Calculated properties

| Compound | Symmetry | Theory | Result |
|---|---|---|---|
| AlSiCN | P3m1 | r2SCAN+rVV10 | energy of formation -0.96 eV per atom |
| CoBa<sub>3</sub>O<sub>5</sub> | I4/mcm | DFT-r2SCAN | shear modulus 38 GPa; Young's modulus 98 GPa |
| CuZn2GaTe4 | I-4 | r2SCAN+rVV10, with faces that a learned potential relaxed and DFT didn't | formation energy of a 5 nm particle, from slabs that a learned potential relaxed and DFT didn't -0.308 eV per atom |
| spinel Sc<sub>2</sub>ZnO<sub>4</sub>(100) | - | r2SCAN+rVV10 | semilocal ionisation energy 5.95 eV; semilocal electron affinity 2.30 eV |